According to ωB97M-V//ωB97X-D3(BJ), the bimolecular gas-phase exchange TiBr4 + BH3 → TiHBr3 + BH2Br (remark: not checked against measurements) has a reaction enthalpy ΔH_r (298 K) of 73.3 kJ/mol, a Δ_rG(100 °C, 1 bar) of 59.8 kJ/mol, a Δ_rG(200 °C, 1 bar) of 55.7 kJ/mol, a Δ_rG(300 °C, 1 bar) of 51.5 kJ/mol and a Δ_rG(400 °C, 1 bar) of 47.3 kJ/mol.

At the ωB97M(2)//PBE0-D3(BJ) level, the gas-phase reaction BH2(OMe) → BH3 + HCHO (remark: not checked against measurements) shows a ΔrH(298 K) of 239.9 kJ/mol.

At the ωB97M(2)//PBE0-D3(BJ) level, the gas-phase reaction Sr(C5Me5)2 + HF → Sr(C5Me5)F + C5Me5H (remark: not checked against measurements) shows a ΔrH(298 K) of -21.6 kJ/mol.

According to CCSD(T)//ωB97X-D3(BJ), the gas-phase reaction HfCpCl3 + SiH(OSiH3)3 → HfHCpCl2 + SiCl(OSiH3)3 (second reactant: a molecular model of a hydride; surface modeled: silica) (remark: not checked against measurements) has a reaction enthalpy ΔH_r (298 K) of 87.7 kJ/mol.